Computed values

Task: estimate the r²SCAN on HSE06 geometries result for Co on the Al site in wurtzite AlN (P6₃mc) (charge -2, spin 1, about C1 symmetry, nucleus: Al with 4 N at 1.81 to 1.94 Å, 3.01 Å from the atom with the most spin).
Answer: ²⁷Al nuclear quadrupole coupling constant (NQCC) -7.79 MHz and N↑ − N↓ in the atom's Voronoi cell -0.003 electrons

Task: estimate the r²SCAN on HSE06 geometries result for C on the Al site next to Si on the Al site in α-Al₂O₃ (R-3c) (charge +1, spin 1/2, about C3 symmetry, nucleus: Al with 6 O at 1.82 to 2.17 Å, 3.0 Å from the atom with the most spin, mean of 3 alike).
Answer: ²⁷Al nuclear quadrupole coupling constant (NQCC) 4.88 MHz and N↑ − N↓ in the atom's Voronoi cell 0.003 electrons